{"compound": "zinc-blende AlP", "space_group": "F-43m", "method": "DFT (PBE)", "remark": "without LO-TO splitting", "highest zone-center phonon frequency [cm-1]": 428, "measured": "zone-centre TO phonon 54.5 meV (zincblende)"}
{"compound": "GeSi5", "space_group": "P2/m", "method": "r2SCAN meta-GGA", "remark": "without LO-TO splitting", "highest zone-center phonon frequency [cm-1]": 512}
{"compound": "orthorhombic intermetallic TaMo₃", "space_group": "#51", "method": "SevenNet-l3i5 (machine-learned potential)", "energy relative to the Fm-3m order [meV/atom]": 15.43}
{"compound": "hexagonal europium ruthenium germanide (Eu₂RuGe₃)", "space_group": "#194", "method": "PBE+U", "volume [Å³/atom]": 23}